elementary step CHNH2* → CNH2* + H* on the Al-terminated (110) surface of γ-TiAl / harmonic transition-state theory on optB88-vdW//rev-vdW-DF2 (remark: the same calculation in rev-vdW-DF2 missed its lab check on barriers) / log₁₀ of the forward rate constant k_f (s⁻¹) at 200 °C 10.9 / log₁₀ of the forward rate constant k_f (s⁻¹) at 300 °C 11.4 / log₁₀ of the forward rate constant k_f (s⁻¹) at 400 °C 11.7 / log10(k_rev/s⁻¹) at 300 °C, per site at unit coverages 4.7
reaction acac* → CH3C(O)CHC(CH2)O* + H* on Al/Sc-terminated Al3Sc(111), acac: acetylacetonate / harmonic transition-state theory on RPBE//rev-vdW-DF2 / log₁₀ of the forward rate constant k_f (s⁻¹) at 200 °C 2.4 / log₁₀ of the forward rate constant k_f (s⁻¹) at 300 °C 4.2 / log₁₀ of the forward rate constant k_f (s⁻¹) at 400 °C 5.4 / log10(k_rev/s⁻¹) at 300 °C, per site at unit coverages 5.2
decomposition of chemisorbed or physisorbed CH2 to surface-bound CH and H on Al/Rh-terminated RhAl(110) / harmonic transition-state theory on rev-vdW-DF2 (remark: this method missed its lab check on barriers) / log₁₀ of the forward rate constant k_f (s⁻¹) at 200 °C 7.3 / log₁₀ of the forward rate constant k_f (s⁻¹) at 300 °C 8.3 / log₁₀ of the forward rate constant k_f (s⁻¹) at 400 °C 9.0 / log10(k_rev/s⁻¹) at 300 °C, per site at unit coverages 7.3
surface step CH3NC(CH3)O* + O* → CH3C(O)NCH2* + OH* on the (111) face of rhodium / harmonic transition-state theory on optB88-vdW//rev-vdW-DF2 (remark: the same calculation in rev-vdW-DF2 missed its lab check on barriers) / log10(k_f/s⁻¹) at 200 °C, per site at unit coverages -2.0 / log10(k_f/s⁻¹) at 300 °C, per site at unit coverages 0.5 / log10(k_f/s⁻¹) at 400 °C, per site at unit coverages 2.3 / log10(k_rev/s⁻¹) at 300 °C, per site at unit coverages 2.4
the reaction NH3* → NH2* + H* on N/Ti-terminated TiN(100) / harmonic transition-state theory on optB88-vdW//rev-vdW-DF2 (remark: the same calculation in rev-vdW-DF2 missed its lab check on barriers) / log₁₀ of the forward rate constant k_f (s⁻¹) at 200 °C 2.1 / log₁₀ of the forward rate constant k_f (s⁻¹) at 300 °C 3.8 / log₁₀ of the forward rate constant k_f (s⁻¹) at 400 °C 5.1 / log10(k_rev/s⁻¹) at 300 °C, per site at unit coverages 8.0 / base-10 logarithm of the reactive sticking coefficient at 300 °C -4.3
surface step CH2C(C)CH2O* + O* → CH2C(C)CHO* + OH* on the (10-15) face of ruthenium / harmonic transition-state theory on RPBE//rev-vdW-DF2 / log10(k_f/s⁻¹) at 200 °C, per site at unit coverages -4.7 / log10(k_f/s⁻¹) at 300 °C, per site at unit coverages -1.7 / log10(k_f/s⁻¹) at 400 °C, per site at unit coverages 0.4 / log10(k_rev/s⁻¹) at 300 °C, per site at unit coverages -1.3
reaction Al(CH3CH(CH2)CH3)(acac)* → Al(acac)* + CH3CH(CH2)CH3* on Al-terminated θ-CuAl2(001), acac: acetylacetonate / harmonic transition-state theory on rev-vdW-DF2 (remark: this method missed its lab check on barriers) / log₁₀ of the forward rate constant k_f (s⁻¹) at 200 °C -0.7 / log₁₀ of the forward rate constant k_f (s⁻¹) at 300 °C 2.0 / log₁₀ of the forward rate constant k_f (s⁻¹) at 400 °C 3.8
the reaction SiI* + H* → HI* + Si* on Si-terminated NbSi2(10-12) / harmonic transition-state theory on r2SCAN+rVV10//rev-vdW-DF2 (remark: the same calculation in rev-vdW-DF2 missed its lab check on barriers; a pose with a barely broken bond is lower; the saddle is mainly another motion than the bond's breaking) / log10(k_f/s⁻¹) at 200 °C, per site at unit coverages -9.6 / log10(k_f/s⁻¹) at 300 °C, per site at unit coverages -5.4 / log10(k_f/s⁻¹) at 400 °C, per site at unit coverages -2.5
H atom transfer from adsorbed Si3H8 to the Si-terminated (112) surface of tetragonal WSi2, leaving SiH3SiHSiH3* / harmonic transition-state theory on optB88-vdW//rev-vdW-DF2 (remark: the same calculation in rev-vdW-DF2 missed its lab check on barriers) / log₁₀ of the forward rate constant k_f (s⁻¹) at 200 °C 8.6 / log₁₀ of the forward rate constant k_f (s⁻¹) at 300 °C 9.2 / log₁₀ of the forward rate constant k_f (s⁻¹) at 400 °C 9.6 / log10(k_rev/s⁻¹) at 300 °C, per site at unit coverages -1.7 / base-10 logarithm of the reactive sticking coefficient at 300 °C -2.0
SiHCl2(a) → SiHCl(a) + Cl(a) on the Cu(111) facet / harmonic transition-state theory on r2SCAN+rVV10//rev-vdW-DF2 (remark: the same calculation in rev-vdW-DF2 missed its lab check on barriers) / log₁₀ of the forward rate constant k_f (s⁻¹) at 200 °C 10.2 / log₁₀ of the forward rate constant k_f (s⁻¹) at 300 °C 10.7 / log₁₀ of the forward rate constant k_f (s⁻¹) at 400 °C 11.1 / log10(k_rev/s⁻¹) at 300 °C, per site at unit coverages 9.6
CCH2CH2CCCHCHC(ads) → CCH2CH2C(ads) + CCHCHC(ads) on Ir(111) / harmonic transition-state theory on RPBE//rev-vdW-DF2 / log₁₀ of the forward rate constant k_f (s⁻¹) at 200 °C -3.0 / log₁₀ of the forward rate constant k_f (s⁻¹) at 300 °C -0.1 / log₁₀ of the forward rate constant k_f (s⁻¹) at 400 °C 1.9 / log10(k_rev/s⁻¹) at 300 °C, per site at unit coverages -2.6
elementary reaction Ta(NH2)Br2* + H* → Ta(NH2)Br* + HBr* on ε-TaN(10-11) with N termination / harmonic transition-state theory on rev-vdW-DF2 (remark: this method missed its lab check on barriers; no saddle, and the path may rise further) / log10(k_f/s⁻¹) at 200 °C, per site at unit coverages -19.3 / log10(k_f/s⁻¹) at 300 °C, per site at unit coverages -13.5 / log10(k_f/s⁻¹) at 400 °C, per site at unit coverages -9.4 / log10(k_rev/s⁻¹) at 300 °C, per site at unit coverages 4.2
CH2N* dissociation to HCN* and H* on Mo/Si-terminated t-MoSi2(110) / harmonic transition-state theory on RPBE//rev-vdW-DF2 / log₁₀ of the forward rate constant k_f (s⁻¹) at 200 °C 3.0 / log₁₀ of the forward rate constant k_f (s⁻¹) at 300 °C 4.8 / log₁₀ of the forward rate constant k_f (s⁻¹) at 400 °C 6.0 / log10(k_rev/s⁻¹) at 300 °C, per site at unit coverages 6.4
dissociation of adsorbed RuO into adsorbed Ru and O on Al-terminated RuAl(100) / harmonic transition-state theory on RPBE//rev-vdW-DF2 (remark: the program warned about an electronic state) / log₁₀ of the forward rate constant k_f (s⁻¹) at 200 °C 7.5 / log₁₀ of the forward rate constant k_f (s⁻¹) at 300 °C 8.5 / log₁₀ of the forward rate constant k_f (s⁻¹) at 400 °C 9.2 / log10(k_rev/s⁻¹) at 300 °C, per site at unit coverages 3.1
conversion of adsorbed Ni(CH2CHCH2)2 and adsorbed hydrogen into adsorbed Ni(CH2CHCH2) and adsorbed CH3CHCH2 on Ni/Si-terminated NiSi(111) / harmonic transition-state theory on r2SCAN+rVV10//rev-vdW-DF2 (remark: the same calculation in rev-vdW-DF2 missed its lab check on barriers; a much lower path may exist) / log10(k_f/s⁻¹) at 200 °C, per site at unit coverages -5.1 / log10(k_f/s⁻¹) at 300 °C, per site at unit coverages -1.9 / log10(k_f/s⁻¹) at 400 °C, per site at unit coverages 0.4 / log10(k_rev/s⁻¹) at 300 °C, per site at unit coverages -10.6
surface reaction between Zn(C2H5)* and MoOF4* giving Zn(C2H5)F* and MoOF3* on molybdenum (110) / harmonic transition-state theory on rev-vdW-DF2 (remark: this method missed its lab check on barriers; only an estimate, as no saddle converged) / log10(k_f/s⁻¹) at 200 °C, per site at unit coverages 2.9 / log10(k_f/s⁻¹) at 300 °C, per site at unit coverages 4.7 / log10(k_f/s⁻¹) at 400 °C, per site at unit coverages 6.0 / log10(k_rev/s⁻¹) at 300 °C, per site at unit coverages 3.6
the reaction Co(EtCp)2* → Co(EtCp)* + (EtCp)* on Si-terminated CoSi2(111) / harmonic transition-state theory on optB88-vdW//rev-vdW-DF2 (remark: the same calculation in rev-vdW-DF2 missed its lab check on barriers; the saddle is mainly another motion than the bond's breaking) / log₁₀ of the forward rate constant k_f (s⁻¹) at 200 °C -6.9 / log₁₀ of the forward rate constant k_f (s⁻¹) at 300 °C -3.3 / log₁₀ of the forward rate constant k_f (s⁻¹) at 400 °C -0.7 / log10(k_rev/s⁻¹) at 300 °C, per site at unit coverages -13.2 / base-10 logarithm of the reactive sticking coefficient at 300 °C -6.5
MoO(NH)Cl* dissociation to MoOCl* + NH* on β-Mo2N(001) (Mo/N termination) / harmonic transition-state theory on RPBE//rev-vdW-DF2 / log₁₀ of the forward rate constant k_f (s⁻¹) at 200 °C 2.6 / log₁₀ of the forward rate constant k_f (s⁻¹) at 300 °C 4.4 / log₁₀ of the forward rate constant k_f (s⁻¹) at 400 °C 5.6 / log10(k_rev/s⁻¹) at 300 °C, per site at unit coverages 2.1
Ir(C2H4)* → Ir* + C2H4* step on aluminum/iridium-terminated IrAl(110) / harmonic transition-state theory on rev-vdW-DF2 (remark: this method missed its lab check on barriers; no saddle was found on the path) / log₁₀ of the forward rate constant k_f (s⁻¹) at 200 °C 1.0 / log₁₀ of the forward rate constant k_f (s⁻¹) at 300 °C 3.1 / log₁₀ of the forward rate constant k_f (s⁻¹) at 400 °C 4.6 / log10(k_rev/s⁻¹) at 300 °C, per site at unit coverages 7.4
Al(Me-amd)(C2H5)* → Al(C2H5)* + Me-amd* on Al/Ni-terminated NiAl(110), Me-amd: N,N'-dimethylacetamidinate / harmonic transition-state theory on rev-vdW-DF2 (remark: this method missed its lab check on barriers; DFT didn't follow the whole path) / log₁₀ of the forward rate constant k_f (s⁻¹) at 200 °C 5.6 / log₁₀ of the forward rate constant k_f (s⁻¹) at 300 °C 6.6 / log₁₀ of the forward rate constant k_f (s⁻¹) at 400 °C 7.4 / log10(k_rev/s⁻¹) at 300 °C, per site at unit coverages 10.3
decomposition of surface-bound C2H5 to surface-bound CH3 and CH2 on silicon-terminated C54-TiSi2(111) / harmonic transition-state theory on rev-vdW-DF2 (remark: this method missed its lab check on barriers) / log₁₀ of the forward rate constant k_f (s⁻¹) at 200 °C -6.1 / log₁₀ of the forward rate constant k_f (s⁻¹) at 300 °C -2.7 / log₁₀ of the forward rate constant k_f (s⁻¹) at 400 °C -0.3 / log10(k_rev/s⁻¹) at 300 °C, per site at unit coverages -0.7
surface step MoOCl4* + SiI3* → MoOCl3* + SiClI3* on the silicon-terminated (110) face of Mo3Si / harmonic transition-state theory on rev-vdW-DF2 (remark: this method missed its lab check on barriers) / log10(k_f/s⁻¹) at 200 °C, per site at unit coverages 1.6 / log10(k_f/s⁻¹) at 300 °C, per site at unit coverages 3.6 / log10(k_f/s⁻¹) at 400 °C, per site at unit coverages 5.0 / log10(k_rev/s⁻¹) at 300 °C, per site at unit coverages 1.7
SiH2F2* dissociation to SiH2F* + F* over the Ru/Si-terminated CsCl-type RuSi(110) slab / harmonic transition-state theory on optB88-vdW//rev-vdW-DF2 (remark: the same calculation in rev-vdW-DF2 missed its lab check on barriers; it probably has a faster way to split) / log₁₀ of the forward rate constant k_f (s⁻¹) at 200 °C 1.2 / log₁₀ of the forward rate constant k_f (s⁻¹) at 300 °C 3.2 / log₁₀ of the forward rate constant k_f (s⁻¹) at 400 °C 4.7 / log10(k_rev/s⁻¹) at 300 °C, per site at unit coverages 7.8 / base-10 logarithm of the reactive sticking coefficient at 300 °C -1.2
reaction Ta((CH3)3CN)(N(CH3)2)3* + H* → Ta((CH3)3CN)(N(CH3)2)2* + HN(CH3)2* on Si-terminated TaSi2(10-12) / harmonic transition-state theory on RPBE//rev-vdW-DF2 (remark: the saddle is only one stage's, and another may be higher; DFT didn't follow the whole path) / log10(k_f/s⁻¹) at 200 °C, per site at unit coverages 2.0 / log10(k_f/s⁻¹) at 300 °C, per site at unit coverages 4.1 / log10(k_f/s⁻¹) at 400 °C, per site at unit coverages 5.6 / log10(k_rev/s⁻¹) at 300 °C, per site at unit coverages -3.9